{"compound": "ligand dissociation Ti(CH3CH(CH3)O)* → Ti* + CH3CH(CH3)O* on the mixed Si/Ti-terminated (0001) face of Ti5Si3", "method": "rev-vdW-DF2", "remark": "this method missed its lab check; the program warned about an electronic state", "activation barrier relative to the adsorbed reactant [eV]": 0.68}
{"compound": "Ge dangling bond with two Ge and one O back bonds near the Ge(001)/Al2O3 interface", "system": "0.3 Å into the Ge from interface 2, the lower (001) face of Ge against Al2O3, total charge 0, reaction: Ge-H + H′2 → Ge-H′ + HH′", "method": "HISS", "remark": "one path at one site in one model; more than one step, with one saddle converged; not checked against measurements", "saddle-point energy measured from the neutral passivated site and a gas-phase H2 molecule at infinite separation [eV]": 2.33}
{"compound": "HCHO(ads) → CH2(ads) + O(ads) on Ru(0001) at a C2H5 precoverage of 5.9 nm⁻²", "system": "1.02 nm² of surface per periodic cell", "method": "RPBE//rev-vdW-DF2", "remark": "not checked against measurements; the layer rearranges into a higher form than its reference, and a lower one may exist", "surface reaction energy ΔE, each adsorbate in its own cell [eV]": -0.99}
{"compound": "clean TiO2(110) (rutile)", "system": "reaction Ti(SCH3)* + CH3SH(g) → Ti(SCH3)2* + H* (on O) at a top Ti atom (originally bonded to 5 O), simulation cell with a 1.15 nm² cross-section parallel to the surface", "method": "RPBE//r²SCAN+rVV10", "remark": "not checked against measurements; a state may be metastable; sensitive to the slab's thickness", "reaction energy of the ligand uptake step [eV]": 0.74}
{"compound": "reaction of NbF5 with CH3SH to form Nb(CH3S)F4 and HF in the gas phase", "method": "transition-state theory with Eckart tunneling on ωB97M-V//ωB97X-D3(BJ)", "remark": "this method missed its lab check on rates", "log10 of the per-collision reaction probability at 100 °C in the high-pressure limit": -10.2, "log10 of the per-collision reaction probability at 200 °C in the high-pressure limit": -9.1, "log10 of the per-collision reaction probability at 300 °C in the high-pressure limit": -8.3, "log10 of the per-collision reaction probability at 400 °C in the high-pressure limit": -7.7}
{"compound": "HfZrO4", "space_group": "Pc", "system": "O-site N (NO), at an O site coordinated by 1 Hf and 2 Zr (mean distance 2.11 Å), magnetic moment 0 μB in charge state +3 and 1 μB in charge state +2, metastable configuration in charge state +2", "method": "DD-r²SCAN + one-dimensional multiphonon theory with HSE06 coupling", "remark": "it has rearranged away from the named sites; a lower electronic state was found; the carrier changes its orbital on the way; one vibration describes it poorly; the host also self-traps holes; such values missed their lab check badly, and real capture can be far faster", "σ_p(T = 300 K) for direct multiphonon capture of a hole at a defect of charge +2 [cm²]": 3.1e-19}
{"compound": "(0001) face of beta-Si3N4 carrying 6.0 NH2 sites and 6.0 NH sites per nm²", "system": "band of the wag of CH2 bonded to two C (one mode per cell) at the reacting site after the step N-H* + Si(nPr)(OMe)3 → N-Si(nPr)(OMe)2* + MeOH, cell covering 1.5 square nanometres", "method": "rev-vdW-DF2", "remark": "not checked against measurements; the product may have lower forms", "integrated IR absorption intensity per cell, polarised along the surface normal [km/mol]": 2.1}
{"compound": "the aqueous equilibrium [Pb(C2H3N3)(H2O)5]²⁺ + C2H3N3 ⇌ [Pb(C2H3N3)2(H2O)3]²⁺ + 2 H2O", "system": "ligand, in any protonation state: 1,2,4-triazole", "method": "DLPNO-CCSD(T)/CBS//B3LYP-D4 plus ωB97M-V/SMD solvation with no outer waters", "remark": "the same calculation in ωB97M-V/SMD missed its lab check; the method's mean absolute error on like measurements is 9.5 log units", "log10 of the association constant at 25 °C": -0.1}
{"compound": "near-interface oxygen vacancy in a-HfO2/a-SiO2, structural model 2", "system": "1.2 Å into the amorphous SiO2 from interface 1, total charge 0, reaction: Si-Si + H2 → Si-H + H-Si", "method": "r²SCAN+rVV10", "remark": "one path at one site in one model; an end point may not be fully relaxed; may include a change elsewhere in the stack; not checked against measurements", "initial-state energy relative to the isolated neutral site and gas-phase H2 [eV]": -0.15, "apparent activation energy relative to the separated neutral site and gas-phase H2 [eV]": 2.27}
{"compound": "interstitial O in amorphous In-Ga-Zn oxide (In:Ga:Zn = 2:1:2)", "system": "at a site where it rests at charge 0 as a peroxide ion, with O bonded to Zn at 2.00 Å, In at 2.14 Å, and O bonded to Zn at 1.93 Å, In at 2.27 Å, Fermi level at the conduction band minimum, against ½O2", "method": "HSE06", "remark": "a learned potential made the glass; not checked against measurements, and a related check on crystals missed; one site in one model; includes a lasting rearrangement of the glass", "formation energy of the defect in the -2 charge state [eV]": -0.04}
{"compound": "diamond (C)", "system": "complex of a single vacancy and a single vacancy (VC–VC), charge -1, spin 1/2, about Cs symmetry, nucleus: C with 4 C at 1.53 to 1.55 Å, 3.88 Å from the atom with the most spin, mean of 2 alike", "method": "DD-PBE0 on HSE06 geometries", "remark": "may be spin-contaminated", "carbon-13 contact hyperfine coupling [MHz]": -26.7, "b(¹³C) (where A∥ = a + 2b) [MHz]": -3.81, "∫(ρ↑ − ρ↓) dV over the atom's Voronoi cell [electrons]": -0.031}
{"compound": "the gas-phase ligand exchange HfCl4 + Ga(CH3)3 → Hf(CH3)Cl3 + Ga(CH3)2Cl", "method": "collision-limit rate theory on PW6B95-D3(BJ)//ωB97X-D3(BJ)", "remark": "not checked against measurements; no saddle was found, and the real rate may be far lower", "base-10 logarithm of an upper limit to the limiting high-pressure rate constant k_∞ in cm³ molecule⁻¹ s⁻¹ at 100 °C": -13.4, "base-10 logarithm of an upper limit to the limiting high-pressure rate constant k_∞ in cm³ molecule⁻¹ s⁻¹ at 200 °C": -12.3, "base-10 logarithm of an upper limit to the limiting high-pressure rate constant k_∞ in cm³ molecule⁻¹ s⁻¹ at 300 °C": -11.5, "base-10 logarithm of an upper limit to the limiting high-pressure rate constant k_∞ in cm³ molecule⁻¹ s⁻¹ at 400 °C": -11.0}
{"compound": "Zn adatom on Ag(111)", "system": "prior to any reaction with the substrate", "method": "PBEsol", "remark": "the same calculation in r2SCAN+rVV10 missed its lab check", "E_b = E_slab + E_atom − E_slab+atom [eV]": 1.11}
{"compound": "layered hexagonal AlN alloyed with Ga and Lu (8.33% and 8.33% of the cation sublattice, respectively), flat layers imposed", "system": "relaxed lattice parameters and positions (zero stress), one Al40Ga4Lu4N48 SQS, no configurational averaging", "method": "r²SCAN+rVV10", "effective number of nearest neighbors of N": 4.5, "mean N bond length [angstrom]": 1.969}
{"compound": "hydroxylated α-Al2O3(0001), with 15.3 bridging OH per nm²", "system": "band of the bend of OH bonded to two Al (mixed with the Si-O stretch of O bonded to two Al and Si; the 2nd highest in wavenumber of 3 such; one mode per cell) at the reacting site before the step O-SiMe3* + AlMe3 → O-AlMe2* + SiMe4 (earlier: SiMe3(NMe2) binds at O-H and loses NMe2 as HNMe2), 1.4 nm² cell", "method": "r²SCAN+rVV10", "remark": "not checked against measurements", "integrated IR absorption intensity per cell, polarised along the surface normal [km/mol]": 38}
{"compound": "GaN", "system": "Ga-site Ca (CaGa), charge +1, spin 1, about Cs symmetry, nucleus: N with 3 Ga at 1.96 to 1.98 Å and 1 Ca at 2.26 Å, with the most spin, mean of 2 alike", "method": "HSE06", "nitrogen-14 hyperfine interaction tensor eigenvalue closest to zero [MHz]": -4.19, "intermediate-magnitude principal value of the ¹⁴N hyperfine tensor [MHz]": -4.21, "principal ¹⁴N hyperfine coupling constant of largest magnitude [MHz]": 48.5, "part of the ¹⁴N hyperfine constant a_iso due to core-electron spin polarization [MHz]": -17.9}
{"compound": "β-Ga2O3", "space_group": "C2/m", "system": "Ga-site vanadium, charge 0, spin 1, on the Ga site with 6 O at a mean 2.00 Å, about Cs symmetry, nucleus: Ga with 6 O at 1.94 to 2.08 Å, 3.05 Å from the atom with the most spin, mean of 2 alike", "method": "DD-PBE0 on HSE06 geometries", "e²qQ/h for ⁶⁹Ga [MHz]": 9.40, "∫(ρ↑ − ρ↓) dV over the atom's Voronoi cell [electrons]": 0.005}
{"compound": "amorphous Ga-Zn oxide (Ga:Zn = 1:5)", "system": "O atom (bonded to 1 Ga and 3 Zn; 2.82 Å from the defect) at interstitial H (charge -1; as H on metal; nearest metals Zn at 1.6 Å, Zn at 1.7 Å, Zn at 2.7 Å, Zn at 2.9 Å and Zn at 3.0 Å)", "method": "LAK on r²SCAN geometries", "remark": "such values missed their lab check; a learned potential made the glass; usually not the lowest form at this charge; includes a lasting rearrangement of the glass", "oxygen-17 quadrupolar coupling C_Q [MHz]": -2.65}
{"compound": "W(CH3)6 (g) + 12 N2O (g) = W (s) + 6 CO2 (g) + 9 H2 (g) + 12 N2 (g)", "method": "CCSD(T) with measured sublimation enthalpies", "ΔH(298 K) of reaction [eV]": -37.74}
{"compound": "amorphous Ga-Zn-O with Ga:Zn = 2:1", "system": "O atom (bonded to 2 Ga and 1 Zn; 2.49 Å from the defect) at interstitial H (charge -1; as a hydroxyl; nearest metals Ga at 2.4 Å, Zn at 2.6 Å, Zn at 2.7 Å, Zn at 3.1 Å and Ga at 3.2 Å)", "method": "LAK on r²SCAN geometries", "remark": "such values missed their lab check; a learned potential made the glass; metals trap two of the electrons; the sign means little, as η is near 1", "oxygen-17 quadrupolar coupling C_Q [MHz]": 4.74}
{"compound": "a-In–Ga–Zn–O with cation ratio In:Ga:Zn = 10:1:1", "system": "Ga atom (bonded to 4 O; 3.82 Å from the defect) at an O vacancy holding one H (charge +1; as H on metal; the missing O was bonded to 2 In and 1 Ga; nearest metals Ga at 2.0 Å, In at 2.3 Å, In at 2.7 Å, Zn at 3.7 Å and Ga at 3.8 Å)", "method": "HSE06 on r²SCAN geometries", "remark": "such values missed their lab check; a learned potential made the glass", "⁷¹Ga quadrupole coupling constant (C_Q) [MHz]": 16.0}
{"compound": "tetragonal perovskite PbTiO3", "system": "Ti-site Mn (MnTi)", "method": "DD-RSH-CAM", "remark": "this charge state isn't settled", "closest manganese–oxygen distance, charge state -2 [angstrom]": 2.02, "Mn displacement from the ideal lattice site, charge state -2 [angstrom]": 0.16, "closest manganese–oxygen distance, charge state -3 [angstrom]": 2.03, "Mn displacement from the ideal lattice site, charge state -3 [angstrom]": 0.18}
{"compound": "amorphous In-Ga oxide (In:Ga = 1:2)", "system": "O atom (bonded to 3 Ga; 3.04 Å from the defect) at an O vacancy holding one H (charge -1; as H on metal; the missing O was bonded to 1 In and 2 Ga; nearest metals Ga at 1.7 Å, Ga at 1.9 Å, In at 2.2 Å, In at 3.2 Å and Ga at 3.5 Å)", "method": "r2SCAN", "remark": "not checked against measurements; a learned potential made the glass; the structure isn't a minimum in HSE06; metals trap two of the electrons, and in HSE06 such forms are almost never as stable as charge +1; without the cell's charged background, about 0.2 eV higher per unit of positive charge; with the core hole its sign may differ", "initial-state oxygen 1s core-electron binding energy minus its mean value in the film without defects [eV]": 0.76, "initial-state chemical shift of the O 1s XPS binding energy from the same atom's defect-free value [eV]": 0.12}
{"compound": "W atom inserted into amorphous HfO2", "system": "defect charge +6, E_F at mid-gap, mean over cells (lowest-energy site in each)", "method": "DD-PBE0 on r²SCAN geometries", "remark": "not checked against measurements; a learned potential made the glass", "solution energy relative to a free W atom [eV]": -6.78}
{"compound": "InAlP2 (P-4m2) with Be on 6.25% of the In sites (6.8×10²⁰ cm⁻³)", "system": "ordered alloy, periodic array of neutral dopants, at the undoped r2SCAN lattice, no spin-orbit coupling", "method": "TASK on r²SCAN geometries", "remark": "the same calculation in HSE06 missed its lab check; the band edge that is followed isn't the host's outermost in this method", "calculated bandgap shift upon doping, measured between the host-like band edges [eV]": 0.013}
{"compound": "saddle point for S migration into the Pd(111) surface", "system": "S areal density 1.7 nm⁻², path endpoints: lowest-energy sites on the surface and up to 2.15 Å below it", "method": "rev-vdW-DF2", "vertical position of S above the clean surface's outermost atoms [angstrom]": 0.60, "distance from the sulfur atom to its nearest palladium neighbor [angstrom]": 2.17, "partial charge on S from Bader analysis [e]": -0.15}
{"compound": "amorphous In-Ga oxide (In:Ga = 2:1)", "system": "In atom (bonded to 7 O; 2.75 Å from the defect) at interstitial H (charge -1; as a hydroxyl; nearest metals Ga at 2.3 Å, In at 2.4 Å, In at 2.5 Å, In at 2.7 Å and In at 2.8 Å)", "method": "r2SCAN", "remark": "such values missed their lab check, which had only other elements; a learned potential made the glass; it may ionize in a larger cell; metals trap two of the electrons, and in HSE06 such forms are almost never as stable as charge +1", "¹¹⁵In nuclear quadrupole coupling constant (C_Q) [MHz]": -179, "EFG asymmetry parameter η": 0.64}
{"compound": "GaAs", "system": "Ga-site Ta (TaGa), +1 charge state with 1 unpaired e⁻", "method": "r²SCAN + T-matrix", "remark": "not checked against measurements; the defect's scattering is probably a little low; a charged defect's resonance can depend on the cell's size; leaves out scattering by the defect's spin or reorientation; the force constants are rough; sensitive to a small gap between the defect's levels", "lowest-lying phonon scattering resonance frequency, phase-shift derived, sharp or broad [THz]": 1.8}
{"compound": "initially clean Al(100) surface with F at a coverage of 9.4 × 10¹⁴ cm⁻²", "system": "recoil ejection of AlF from the surface, COM kick to AlF along the outward normal, E_recoil = 10.63 eV, 4 Al-F bonds to slab, group's Al at depth 2.09 Å from topmost atom, A_cell = 1.27 nm², T = 0 K, one run", "method": "r²SCAN molecular dynamics", "remark": "may be off, as the trajectory didn't conserve energy well", "increase in potential energy at t = 93.62 fs [eV]": 6.60, "increase in potential energy at t = 117.09 fs [eV]": 7.43, "increase in potential energy at t = 146.97 fs [eV]": 6.81, "increase in potential energy at t = 177.29 fs [eV]": 7.62, "increase in potential energy at t = 209.41 fs [eV]": 7.95, "increase in potential energy at t = 268.2 fs [eV]": 7.62}
{"compound": "amorphous In-Ga oxide (In:Ga = 1:1)", "system": "metal atom (of those within 4 Å) whose 1s level changes most at an O vacancy (charge +2)", "method": "r2SCAN", "remark": "such values missed their lab check, which had only other elements; a learned potential made the glass; some sites aren't minima in HSE06; some sites include a lasting rearrangement of the glass", "average magnitude of C_Q = e²qQ/h for ¹¹⁵In over the 7 sites with In–O coordination number 6 [MHz]": 247}
{"compound": "adsorbate cyclo[CCHCHCHCH] on a RuAl(110) slab with Al and Ru both in the terminating layer", "method": "rev-vdW-DF2", "shortest interfacial C–Ru bond, adsorbate C to surface Ru [angstrom]": 2.06, "maximum C-C bond length within the adsorbate [angstrom]": 1.46, "longest C-H bond length in the adsorbate [angstrom]": 1.10}
{"compound": "Zr(cyclo[CCHCHCHCH]) adsorbed on Al-terminated D023-ZrAl3(110)", "method": "rev-vdW-DF2", "remark": "this method missed its lab check", "E_form (ref. Zr(s), CH4(g), H2(g)) [eV]": 4.29}